Calculated properties

PBEsol+DMFT gives MnZnCr4S8 [I-4m2] a largest long-lived d-shell local moment in the paramagnetic state of 4.694 μ_B and a largest instantaneous d-shell magnetic moment of 4.729 μ_B.
PBEsol+DMFT gives Mn4SnSb3 [P-6m2] a largest long-lived d-shell local moment in the paramagnetic state of 2.889 μ_B and a largest instantaneous d-shell magnetic moment of 3.170 μ_B.
PBEsol+DMFT predicts that a (11-20)-oriented surface of rhombohedral HfZrTi₂N₄ [R-3m, no. 166] (6.2 Å thick film) has a largest long-lived d-shell local moment in the paramagnetic state of 0.152 μ_B, a largest instantaneous d-shell magnetic moment of 1.457 μ_B and an effective mass enhancement of 1.113.
PBEsol+DMFT gives L12 CrPt₃ a largest long-lived d-shell local moment in the paramagnetic state of 3.356 μ_B and a largest instantaneous d-shell magnetic moment of 3.640 μ_B.
PBEsol+DMFT predicts that monoclinic Y₂ScNiZn₂ [P2/m, no. 10] has a largest long-lived d-shell local moment in the paramagnetic state of 0.064 μ_B, a largest instantaneous d-shell magnetic moment of 1.017 μ_B and an effective mass enhancement of 1.055.
PBEsol+DMFT predicts that the W_Fe defect in tetragonal FeIr₃ [P4/mmm, no. 123] (1-in-8 replacement) has a largest long-lived d-shell local moment in the paramagnetic state of 1.486 μ_B and a largest instantaneous d-shell magnetic moment of 2.275 μ_B.
PBEsol+DMFT predicts that a (1 1 0)-oriented surface of tetragonal FePd₂Cu [P4/mmm, no. 123] (5.8 Å thick film) has a largest long-lived d-shell local moment in the paramagnetic state of 2.996 μ_B and a largest instantaneous d-shell magnetic moment of 3.083 μ_B.
PBEsol+DMFT gives a (1 1 0)-oriented surface of tetragonal Hf₃Mn₂Ag [P4/mmm, no. 123] (8.8 Å thick film) a largest long-lived d-shell local moment in the paramagnetic state of 1.289 μ_B, a largest instantaneous d-shell magnetic moment of 2.299 μ_B and an effective mass enhancement of 1.735.
PBEsol+DMFT predicts that hexagonal Cr₄AuGeC₂ [P-6m2, no. 187] has a largest long-lived d-shell local moment in the paramagnetic state of 0.520 μ_B and a largest instantaneous d-shell magnetic moment of 2.019 μ_B.
PBEsol+DMFT predicts that the Sn_Mg defect in cubic MgZrCo₄ [F-43m, no. 216] (1-in-4 replacement) has a largest long-lived d-shell local moment in the paramagnetic state of 0.413 μ_B and a largest instantaneous d-shell magnetic moment of 1.493 μ_B.
PBEsol+DMFT predicts that a (1 1 0)-oriented surface of orthorhombic Ir₃CoSi₂ [Pmc2₁, no. 26] (6.9 Å thick film) has a largest long-lived d-shell local moment in the paramagnetic state of 0.681 μ_B, a largest instantaneous d-shell magnetic moment of 1.537 μ_B and an effective mass enhancement of 1.476.
PBEsol+DMFT gives Ti5V3Al2N6 [P3m1] a largest long-lived d-shell local moment in the paramagnetic state of 0.874 μ_B and a largest instantaneous d-shell magnetic moment of 1.955 μ_B.
PBEsol+DMFT predicts that a (100)-oriented film of Ir₃Co (around 8 angstroms thick, outermost cobalt swapped out for nickel) has a largest long-lived d-shell local moment in the paramagnetic state of 0.564 μ_B, a largest instantaneous d-shell magnetic moment of 1.577 μ_B and an effective mass enhancement of 1.286.
PBEsol+DMFT gives rhombohedral RbRuCl₆ [R-3m, no. 166] a largest long-lived d-shell local moment in the paramagnetic state of 2.374 μ_B and a largest instantaneous d-shell magnetic moment of 2.708 μ_B.
PBEsol+DMFT gives tetragonal PrCoGe₃ [I4mm, no. 107] a largest long-lived d-shell local moment in the paramagnetic state of 0.079 μ_B, a largest instantaneous d-shell magnetic moment of 1.347 μ_B and an effective mass enhancement of 1.116.
PBEsol+DMFT gives the In_Cr defect in cubic Laves phase TiCr₂ (1-in-16 replacement) a largest long-lived d-shell local moment in the paramagnetic state of 0.213 μ_B and a largest instantaneous d-shell magnetic moment of 2.014 μ_B.